According to transition-state theory on rev-vdW-DF2//r²SCAN+rVV10, the reaction O-H* + Ru(cymene)(chd) → O-Ru(chd)(cymene·H)* (Ru(cymene)(chd) = (1,3-cyclohexadiene)(p-cymene)ruthenium) at a full inhibitor layer of bis(dimethylamino)dimethylsilane (bound by SiMe2(NMe2)2 + H* → SiC4H12N* + C2H7N; 2.1 per nm²) on amorphous SiO2 with 4.1 OH per nm² (1.45 nm² cell, gas at 10 Pa) (remark: not checked against measurements; from a constrained structure, not a true saddle; one patch of a glass that a learned potential made; the slab has a lower form; with estimated vibrations) has a log10 of the rate constant of the reaction from the adsorbed state in s⁻¹ (250 °C) of -7.6.